Simulation summary

Im-3m Na(100) on top of Pa-3 MgSe2(100) | r2SCAN+rVV10 | shortest distance across: 2.69 Å | interface dipole: -1.64 eV
Fm-3m ScSb(100) on top of Pm-3m BaSnO3(100) | r2SCAN+rVV10 | shortest distance across: 2.28 Å | interface dipole: 0.734 eV
Fm-3m TiC(100) on top of F-43m GaSb(100) | r2SCAN+rVV10 | shortest distance across: 1.98 Å | interface dipole: 0.107 eV
I4/mcm TiSb2(112) on top of P6_3mc AlN(0001)B, lattice match 4 | r2SCAN+rVV10 | shortest distance across: 2.16 Å | interface dipole: -0.479 eV
Fm-3m NbC(100) on top of Fm-3m CaO(100), lattice match 2 | r2SCAN+rVV10 | shortest distance across: 2.04 Å | interface dipole: 1.43 eV
P63/mmc Pt2B(0001) on Pna21 ZnSiN2(120) | r2SCAN+rVV10 | shortest distance across: 2.06 Å | interface dipole: 0.360 eV
Fm-3m Au(111) on top of P4_2/mnm SnO2(110), lattice match 4 | r2SCAN+rVV10 | shortest distance across: 2.16 Å | interface dipole: -0.894 eV
I4/mmm In(110) on top of Pna2_1 ZnGeN2(010) | r2SCAN+rVV10 | shortest distance across: 2.17 Å | interface dipole: -0.629 eV
P4/mmm CoPt(100) on F-43m ZnS(110) | r2SCAN+rVV10 | shortest distance across: 2.15 Å | interface dipole: -0.312 eV
P63/mmc TaS2(0001) on Fm-3m SrSe(100) | r2SCAN+rVV10 | shortest distance across: 3.17 Å | interface dipole: 1.39 eV
Fm-3m Co2MnSi(211) on top of P2_1/c La2SiO5(10-1) | r2SCAN+rVV10 | shortest distance across: 1.82 Å | interface dipole: 1.35 eV
P-3m1 PtSe2(0001) on top of Fm-3m Na2Te(111) | r2SCAN+rVV10 | shortest distance across: 2.93 Å | interface dipole: 0.895 eV
Fm-3m SrS(100) on top of R-3 Ba2BiSbO6(01-12) | r2SCAN+rVV10 | shortest distance across: 2.46 Å
Pm-3m ScRh3(100) on top of P-43n Ag3PO4(100) | r2SCAN+rVV10 | shortest distance across: 2.05 Å | interface dipole: -0.540 eV
Fm-3m Pt(110) on top of I-43m Pd16S7(110) | r2SCAN+rVV10 | shortest distance across: 2.29 Å
Pnma Ni2Si(101) on P63/mmc Li3As(0001) | r2SCAN+rVV10 | shortest distance across: 2.31 Å | interface dipole: 2.69 eV